First-principles data

compound  space group  method  result
CrPtGeO6  P42nm, No. 102  r2SCAN  theoretical direct band gap 0.16 eV; theoretical electronic band gap Eg with SOC included 0.13 eV
CaMo2O4  Fd-3m  HSE06  theoretical direct band gap 3.00 eV